Relaxed structures from a DFT study of interstitial O near the interface of Al2O3 on Ga-terminated GaAs(001)

They can include metastable forms and reference structures, such as a clean host or a free molecule. Learned potentials proposed many of the starting structures, and made any amorphous part.

A periodic cell (Al112As96Ga112H4O191, charge -2), relaxed in HSE06:
515
Lattice="11.3358 11.3358 0 -11.3358 11.3358 0 -0.0466 0.1965 31.2178" pbc="T T T"
Ga -3.183 14.241 0.136
Ga 8.612 8.618 0.182
Ga -2.677 8.703 0.151
Ga 2.596 8.795 0.198
Ga -8.756 8.853 0.23
Ga 8.152 14.077 0.25
Ga 0.149 11.233 0.298
Ga -11.244 11.25 0.305
O 1.72 15.376 0.271
Ga -5.729 16.734 0.339
Ga 5.804 16.856 0.307
Ga 5.282 11.78 0.474
Ga -6.047 11.859 0.453
Ga 2.906 3.027 0.842
Ga 2.885 14.214 0.972
As -1.536 4.305 1.39
As 6.973 7.219 1.444
As -1.5 15.653 1.384
As 1.259 7.147 1.469
As -4.278 7.286 1.492
As 1.303 18.504 1.493
As 4.102 10.042 1.697
As 9.878 10.028 1.748
As -7.22 10.112 1.68
As -1.439 10.057 1.734
As 1.339 1.459 1.792
As -4.343 12.9 1.803
As 1.345 12.657 1.913
As 6.969 12.789 1.876
As 4.379 15.779 1.942
As 4.345 4.401 2.104
Ga -2.881 5.765 2.919
Ga -2.897 17.093 2.871
Ga -0.121 2.989 2.995
Ga -0.035 8.537 3.045
Ga 5.628 8.604 2.986
Ga -5.728 8.651 2.991
Ga -0.1 14.325 2.962
Ga 2.724 17.2 3.031
Ga 2.672 5.867 3.074
Ga -2.89 11.442 3.132
Ga -0.027 19.88 3.05
Ga -8.565 11.445 3.213
Ga 8.47 11.377 3.189
Ga 2.793 11.341 3.289
Ga 5.707 14.304 3.316
Ga -5.599 14.267 3.38
As -1.484 7.137 4.449
As 1.346 15.7 4.437
As -1.492 18.465 4.425
As -1.484 1.574 4.505
As 1.31 4.366 4.476
As 4.168 7.248 4.472
As -7.153 7.254 4.457
As -4.322 10.006 4.502
As 7.003 9.967 4.528
As -1.477 12.917 4.487
As 1.343 21.318 4.535
As -4.199 4.44 4.564
As 1.329 9.923 4.584
As -7.135 12.843 4.629
As 4.209 12.849 4.607
As -4.176 15.782 4.573
Ga -0.064 0.112 5.901
Ga 2.741 2.964 5.941
Ga -5.734 5.823 5.887
Ga -0.078 5.765 5.925
Ga 5.6 5.809 5.886
Ga 8.453 8.541 5.897
Ga -8.544 8.619 5.945
Ga -2.89 8.568 5.89
Ga -0.074 11.448 5.893
Ga 2.742 14.296 5.925
Ga -0.066 17.095 5.883
Ga -2.854 2.966 5.971
Ga 2.792 8.587 5.987
Ga -5.707 11.412 5.985
Ga 5.633 11.42 5.977
Ga -2.841 14.298 5.971
As 4.198 4.38 7.324
As -1.477 10.013 7.312
As 9.86 10.007 7.307
As 1.345 12.846 7.344
As 4.198 15.716 7.312
As 1.355 18.518 7.325
As 1.344 1.511 7.357
As -1.456 4.36 7.393
As -4.318 7.193 7.352
As 1.353 7.168 7.365
As 7.015 7.18 7.357
As -7.138 10.011 7.389
As 4.199 10.019 7.388
As -4.287 12.872 7.359
As 7.049 12.87 7.362
As -1.436 15.697 7.38
Ga -2.87 11.43 8.748
Ga 8.47 11.427 8.745
Ga 2.788 17.12 8.744
Ga -0.063 2.919 8.79
Ga -2.908 5.764 8.778
Ga 2.792 5.773 8.768
Ga -5.719 8.602 8.795
Ga -0.057 8.618 8.765
Ga 5.62 8.605 8.791
Ga -8.563 11.434 8.786
Ga 2.769 11.437 8.781
Ga -5.733 14.286 8.759
Ga -0.056 14.255 8.783
Ga 5.6 14.29 8.754
Ga -2.899 17.091 8.771
Ga -0.052 19.949 8.754
As 1.38 15.685 10.144
As 1.374 4.344 10.155
As -1.49 7.2 10.174
As 4.185 7.203 10.206
As -4.28 10.032 10.172
As 1.363 10.016 10.221
As 7.056 10.033 10.171
As -1.471 12.825 10.204
As 9.86 12.822 10.208
As -7.134 12.854 10.182
As 4.2 12.856 10.177
As -4.313 15.679 10.211
As 7.016 15.681 10.211
As -1.487 18.533 10.168
As 4.181 18.533 10.203
As 1.362 21.347 10.219
Ga -0.037 5.778 11.543
Ga -0.036 17.11 11.538
Ga 2.757 2.925 11.576
Ga -5.728 5.796 11.618
Ga 5.615 5.8 11.616
Ga -2.895 8.614 11.612
Ga 8.443 8.613 11.606
Ga -5.69 11.438 11.589
Ga 5.642 11.439 11.586
Ga -2.923 14.209 11.624
Ga 8.408 14.211 11.624
Ga 2.757 14.263 11.571
Ga -0.044 0.1 11.652
Ga 2.777 8.601 11.675
Ga -0.044 11.44 11.653
Ga 2.777 19.933 11.673
As -1.436 4.323 12.919
As -1.431 15.656 12.92
As 4.151 4.361 12.954
As 1.331 7.135 13.047
As -4.346 7.259 13.043
As 6.994 7.263 13.045
As -7.074 10.044 13.028
As 4.26 10.047 13.032
As 4.15 15.689 12.959
As 1.331 18.466 13.045
As 1.38 1.54 13.053
As -1.451 9.982 13.053
As -4.336 12.807 13.102
As 6.996 12.807 13.101
As 1.384 12.877 13.054
As -1.454 21.316 13.053
Ga -2.839 17.101 14.246
Ga -2.845 5.763 14.25
Ga -0.056 2.995 14.442
Ga -8.444 11.499 14.433
Ga 2.886 11.496 14.444
Ga -5.846 14.296 14.404
Ga -0.053 14.326 14.445
Ga 5.488 14.289 14.413
Ga 2.784 5.718 14.455
Ga -0.027 8.588 14.505
Ga -2.894 11.322 14.496
Ga 8.437 11.323 14.494
Ga 2.779 17.045 14.455
Ga -0.028 19.918 14.499
Ga -5.785 8.621 14.584
Ga 5.552 8.627 14.588
As -4.346 4.451 15.588
As -4.346 15.793 15.582
As -1.496 7.048 15.837
As -9.75 9.961 15.77
As 1.586 9.956 15.789
As -1.457 12.83 15.803
As 9.871 12.837 15.797
As -1.49 18.377 15.836
As 4.002 7.23 15.889
As 3.999 18.561 15.881
As 1.365 4.323 15.961
As -7.22 12.992 15.984
As 4.116 12.982 15.999
As 1.366 15.649 15.969
As -4.244 9.954 16.077
As 7.091 9.96 16.084
Ga -3.116 14.232 16.893
Ga 8.216 14.227 16.906
Ga -5.729 5.845 17.039
Ga 5.615 5.852 17.043
Ga -11.107 11.53 16.964
Ga 0.228 11.52 16.989
Ga -5.517 11.738 17.213
Ga 5.816 11.733 17.243
Ga 0.164 5.976 17.348
Ga -3.138 8.02 17.359
Ga 0.169 17.306 17.356
Ga -3.131 19.361 17.351
Ga 2.382 2.725 17.614
Ga 2.382 14.045 17.625
Ga 2.635 8.596 17.728
Ga 2.629 19.944 17.701
O 0.895 7.685 17.918
O -4.334 13.107 17.878
O 6.993 13.113 17.9
O 0.905 19.016 17.908
O -4.687 7.174 17.959
O 6.657 7.179 17.961
H -6.321 16.133 18.036
H 5.005 16.115 18.023
O -10.049 12.577 18.177
O 1.296 12.556 18.196
O -0.161 10.397 18.441
O -0.161 21.738 18.404
O -2.627 3.674 18.472
O -2.625 15.016 18.459
O -7.04 8.394 18.632
O 4.309 8.377 18.659
O -6.537 11.235 18.673
O 4.802 11.223 18.708
Al -0.243 8.694 18.838
Al -0.229 20.041 18.818
O -0.091 5.074 18.935
O -1.92 7.999 18.872
O -0.083 16.398 18.945
O -1.907 19.347 18.851
O 2.835 3.879 19
O 2.836 15.202 19.008
O -9.014 10.004 19.201
O 2.333 9.975 19.227
Al -3.789 13.751 19.497
Al 7.533 13.77 19.519
Al -5.547 7.612 19.556
Al 5.81 7.601 19.572
Al -10.239 11.303 19.552
Al 1.118 11.275 19.576
Al -1.32 3.874 19.709
Al -1.302 15.172 19.688
Al -7.31 9.748 19.783
Al 4.043 9.735 19.814
Al -6.126 12.122 20.098
Al 5.214 12.11 20.136
O -4.951 15.093 20.07
O 6.366 15.116 20.08
Al -6.988 15.373 20.129
Al 4.366 15.369 20.105
Al 1.362 4.749 20.164
Al 1.364 16.073 20.176
O 4.882 17.387 20.229
O 4.893 6.033 20.266
O 1.848 6.605 20.299
O -4.419 12.078 20.316
O 6.925 12.076 20.332
O -2.192 13.588 20.281
O 1.833 17.918 20.319
O 0.323 3.168 20.365
O -4.02 6.9 20.403
O -5.276 9.301 20.423
O 6.079 9.292 20.449
O 9.096 13.664 20.363
O 0.341 14.474 20.354
O -3.984 18.212 20.387
Al -2.476 7.671 20.592
O -0.033 8.589 20.609
Al -2.46 19.031 20.57
O 0.008 19.959 20.578
O 10.857 11.324 20.715
O 4.347 13.55 20.709
O -6.998 13.554 20.691
Al -4.126 5.193 20.823
O -0.439 11.255 20.792
Al -4.078 16.497 20.795
O -2.312 4.932 20.864
O -2.289 16.177 20.867
O -9.507 12.226 21.01
O 1.852 12.204 21.011
Al 3.428 6.691 21.056
O -7.502 8.437 21.142
O -2.618 9.352 21.111
O 8.756 9.377 21.087
Al 3.427 18.031 21.054
O 3.846 8.428 21.163
Al -4.023 10.486 21.211
Al 7.34 10.486 21.23
O -7.065 11.009 21.15
O 4.287 11.001 21.199
O 3.002 4.634 21.282
O 3.055 15.968 21.28
Al 0.552 7.069 21.445
Al -1.6 12.438 21.367
Al 9.699 12.459 21.384
Al 0.502 18.386 21.442
Al -0.957 9.785 21.615
Al -0.902 21.165 21.561
Al 0.868 2.208 21.698
O 0.275 5.292 21.665
Al 0.889 13.524 21.69
O 0.319 16.567 21.712
Al -7.961 12.485 21.794
Al 3.379 12.501 21.839
O -1.406 18.409 21.934
O -1.467 7.137 22.061
O -2.769 11.545 22.232
Al -6.34 9.248 22.265
Al 5.018 9.217 22.292
O 8.543 11.562 22.273
Al -1.374 5.266 22.41
Al -1.356 16.555 22.408
O -4.602 5.204 22.534
O -4.558 16.503 22.501
O -0.601 1.847 22.628
O -0.577 13.156 22.633
O -4.886 10.306 22.84
O 2.158 14.048 22.832
O 2.093 2.777 22.858
O 3.488 6.526 22.907
O 6.512 10.274 22.879
O 3.496 17.898 22.914
O 6.026 7.837 23.015
O -5.319 7.857 23.036
Al 2.946 15.807 23.037
O 0.975 19 23.043
Al 2.914 4.507 23.076
O 1.038 7.656 23.057
Al 5.379 6.148 23.238
O -4.665 13.366 23.226
O -0.522 21.168 23.244
O -2.342 3.865 23.317
Al -5.989 6.178 23.328
O -0.596 9.658 23.342
O 6.638 13.46 23.253
O -2.336 15.128 23.295
O -7.385 12.13 23.416
O 3.978 12.15 23.465
Al -4.12 15.062 23.459
Al 7.203 15.129 23.522
O -6.718 15.659 23.467
O -7.648 9.388 23.588
O 3.702 9.354 23.619
O 4.603 15.723 23.602
Al -3.662 11.665 23.773
Al 7.661 11.663 23.826
Al 2.57 19.266 23.811
Al -0.695 7.612 23.853
Al 2.626 7.855 23.879
Al -0.793 18.953 23.858
Al -1.51 2.473 24.008
O -0.721 5.82 24.032
Al -1.492 13.777 24.029
Al -4.211 8.836 24.094
Al 7.19 8.88 24.061
O -0.829 17.148 24.057
Al -6.011 12.853 24.222
O -9.862 12.028 24.333
O 1.48 11.981 24.293
Al 5.305 12.974 24.269
O -2.521 19.416 24.272
Al 0.376 10.622 24.5
Al -8.305 10.882 24.452
Al 3.068 10.853 24.466
Al 0.338 22.003 24.508
Al 1.539 2.602 24.649
O -3.093 10.156 24.558
Al 1.523 13.902 24.64
O 2.04 15.751 24.569
O 2.08 4.443 24.692
O -2.584 7.784 24.695
O 8.744 12.763 24.845
O 8.142 10.284 24.877
O -2.583 12.717 24.864
O -0.189 3.092 24.956
O 5.173 6.205 24.972
O 1.753 9.629 25.029
O -0.18 14.44 24.95
O 1.745 21.006 25.001
O -6.072 6.278 25.079
O -4.571 15.447 25.1
O -4.912 11.797 25.209
O 6.358 11.883 25.225
O 6.76 15.524 25.169
Al -6.369 15.712 25.244
Al -0.461 4.804 25.401
O -6.719 13.917 25.377
Al 4.949 15.789 25.401
O 6.043 8.927 25.542
Al -1.875 9.354 25.526
O 4.586 13.989 25.488
Al -0.572 16.155 25.466
O 2.281 18.515 25.479
O -0.348 19.544 25.548
O 2.313 7.115 25.571
O -0.335 8.147 25.593
O -5.239 8.933 25.621
Al -1.928 20.58 25.617
O -0.74 10.743 25.842
O -7.356 11.379 25.912
O 3.963 11.355 25.942
O -0.758 22.053 25.877
Al 2.2 16.792 26.01
Al 5.796 7.274 26.168
Al 1.277 19.799 26.228
O -1.984 5.103 26.31
Al -5.511 7.315 26.346
Al 1.319 8.415 26.267
Al 5.651 10.482 26.342
O -3.951 17.873 26.35
O 2.017 2.295 26.399
Al 2.302 5.414 26.382
Al -5.712 10.504 26.354
Al 7.789 12.416 26.415
O 2.003 13.594 26.395
Al -2.413 7.055 26.505
Al -3.556 12.484 26.457
O -1.954 16.196 26.509
O 3.916 4.671 26.622
Al 3.681 13.02 26.595
Al -7.637 13.068 26.557
Al -3.748 15.892 26.61
Al -3.763 4.52 26.716
O 3.72 16.221 26.658
O 0.604 16.565 26.739
O 0.542 5.163 26.792
O -4.036 6.47 26.821
O 7.888 14.064 27.041
O -2.495 8.866 27.104
O -3.477 14.097 27.106
O -2.52 20.281 27.29
O 4.661 7.205 27.512
O -6.747 7.227 27.597
Al -0.813 11.051 27.574
Al 10.54 11.081 27.578
O 6.684 11.434 27.618
O -4.725 11.496 27.62
Al -2.993 18.576 27.581
O 2.079 20.373 27.733
Al 0.849 2.306 27.777
O 2.094 8.994 27.763
O -6.521 9.838 27.839
O 4.83 9.798 27.826
O -2.323 11.901 27.795
O 9.069 12.005 27.839
Al 0.859 13.572 27.81
O 6.025 15.834 27.817
O -5.088 16.115 27.818
O -0.69 3.123 28.015
O -1.436 6.876 28.002
O 0.706 11.824 28.035
O -10.641 11.911 28.046
Al -0.973 5.132 28.077
O -0.646 14.385 28.055
Al -0.962 16.505 28.143
O -1.32 18.283 28.109
Al 4.518 5.5 28.153
O 4.366 12.973 28.196
O -6.962 13.054 28.162
O 2.647 5.623 28.346
Al 4.509 16.86 28.264
Al -2.35 2.612 28.421
Al 3.766 8.476 28.355
Al -7.611 8.553 28.373
O -0.335 9.646 28.508
Al -2.354 14.112 28.477
O -0.268 21.067 28.556
O -2.734 4.481 28.722
Al 4.866 11.274 28.739
Al -6.443 11.354 28.712
Al -1.699 8.515 28.755
Al 1.442 10.316 28.906
Al -9.868 10.393 28.913
O -2.57 15.837 28.969
Al -1.53 19.918 28.965
O 1.904 2.914 29.064
O 1.884 14.115 29.138
O -3.783 18.36 29.105
Al 7.719 11.421 29.23
Al -3.62 11.469 29.2
O 3.127 16.605 29.221
Al -4.388 4.86 29.28
O -8.279 11.337 29.25
O 3.054 11.254 29.296
Al -4.267 16.687 29.32
Al 1.737 4.727 29.527
Al 3.173 13.012 29.525
Al -8.166 13.097 29.475
O 0.044 5.307 29.593
O 0.171 16.676 29.59
O -5.605 6.072 29.723
O -2.924 9.831 29.719
O 5.142 5.69 29.812
O 8.522 9.895 29.828
Al 1.739 15.852 29.809
O -3.043 13.191 29.879
O 8.274 13.179 29.893
O 3.507 8.41 30.037
O -7.864 8.485 30.047
O 6.022 11.417 30.079
O -5.313 11.47 30.072
H -0.624 0.955 30.4
H -0.555 12.274 30.392
O -1.568 7.711 30.473
O -1.345 19.159 30.637
O 1.189 10.116 30.694
O 1.218 21.547 30.711
O 6.911 15.575 30.923
O -4.33 15.85 30.934
O -7.372 13.354 31.005
Ga -0.493 6.26 31.126
O 3.961 13.283 31.055
Ga -0.399 17.571 31.149
O 2.19 4.614 31.154
